* Si_Ge point defect in unsupported puckered 2D GeSe: HSE06 (remark: an unsure charge correction; a charge is only barely stable; such values missed their lab check) transition level ε(−2/0) measured from the VBM 1.84 eV, transition level ε(−2/0) measured down from the CBM 0.07 eV, vacuum-referenced (0/-2) charge transition level -3.27 eV
* an extra Ag atom in amorphous Si2N2O, mean over cells' lowest sites: PBEsol on r2SCAN geometries (remark: not checked against measurements; a learned potential made the glass; the guest binds to a flaw of the glass in some cells; this method may prefer other sites; a charge between them is left out, as it didn't stay on the guest) transition level ε(−1/+1) measured from the VBM 1.86 eV
* freestanding 1T-ZrS2 monolayer with one Pt adatom: HSE06 (remark: one charge is never the lowest in HSE06 (negative U); such values missed their lab check) transition level ε(0/+1) measured from the VBM 0.35 eV, transition level ε(0/+1) measured down from the CBM 1.70 eV, vacuum-referenced (+1/0) charge transition level -6.76 eV
* monoclinic As2Se3, O interstitial: r2SCAN+rVV10 with HSE06 band edges (remark: a lower state may be missing; the guest may have taken a host atom's site) transition level ε(0/+2) measured from the VBM 0.40 eV, transition level ε(0/+2) measured down from the CBM 1.60 eV
* cubic Sc2O3 in Ia-3, Br on O's site: DD-RSH-CAM (remark: the carriers may be the host's own; a charge may not be stable; the host's gap may be too wide; this method missed its lab check) transition level ε(+2/+4) measured from the VBM 1.32 eV, transition level ε(+2/+4) measured down from the CBM 5.96 eV
* α-Al2O3 in R-3c, #167, substitutional F impurity at the O site next to a substitutional Hf impurity at the Al site, in its lowest form at each charge: HSE06 (remark: its two charges lie on unlike sites or axes; not checked against measurements) transition level ε(−1/0) measured from the VBM 6.64 eV, pressure coefficient of the (0/-1) transition level relative to the valence band maximum -18 meV/GPa, pressure coefficient of the energy separation from the (0/-1) level up to the CBM 70 meV/GPa
* ZrSiO4 in I41/amd, Cu on Zr's site: HSE06 (remark: less sure for a partly filled d or f shell; the host's gap may be too narrow; this method missed its lab check) transition level ε(−1/+1) measured from the VBM 1.06 eV, transition level ε(−1/+1) measured down from the CBM 5.40 eV, transition level ε(−2/−1) measured from the VBM 1.46 eV, transition level ε(−2/−1) measured down from the CBM 5.00 eV, transition level ε(−3/−2) measured from the VBM 4.95 eV, transition level ε(−3/−2) measured down from the CBM 1.51 eV
* CuAu-I ordered In0.5Ga0.5As, substitutional Re impurity at the Ga site, an ordered alloy, in its lowest form at each charge: r²SCAN (remark: one charge would lose its carrier to a band; not checked against measurements) transition level ε(0/+1) measured from the VBM 0.31 eV, pressure coefficient of the (+1/0) transition level relative to the valence band maximum -15 meV/GPa, pressure coefficient of the energy separation from the (+1/0) level up to the CBM 111 meV/GPa
* rutile GeO2, substitutional Nb impurity at the Ge site, net spin 0 μB at charge +1 and 1 μB at charge 0: r²SCAN (remark: this method missed its lab check) transition level ε(0/+1) measured from the VBM 2.11 eV, transition level ε(0/+1) measured down from the CBM 0.39 eV
* Cl-site P in free-standing BiOCl single layer: HSE06 (remark: a shallow level, mostly set by the cell's size; depends on the cell's size; one charge is never the lowest in HSE06 (negative U); such values missed their lab check) transition level ε(+1/+2) measured from the VBM 3.39 eV, transition level ε(+1/+2) measured down from the CBM 0.38 eV, vacuum-referenced (+2/+1) charge transition level -4.79 eV
* 4H-SiC in P6_3mc, #186, substitutional vanadium impurity at the Si site, in its lowest form at each charge: DD-r2SCAN (remark: its two charges lie on unlike sites or axes; not checked against measurements) transition level ε(0/+1) measured from the VBM 1.21 eV, pressure coefficient of the (+1/0) transition level relative to the valence band maximum 11 meV/GPa, pressure coefficient of the energy separation from the (+1/0) level up to the CBM -8 meV/GPa
* Cl on N's site beside Cl on N's site in free-standing monolayer h-BN: rev-vdW-DF2 (remark: the same atoms are lower as another defect; an unsure charge correction; such values missed their lab check) transition level ε(+1/+2) measured from the VBM -1.06 eV, vacuum-referenced (+2/+1) charge transition level -7.03 eV, transition level ε(−2/−1) measured from the VBM 5.40 eV, vacuum-referenced (-1/-2) charge transition level -0.57 eV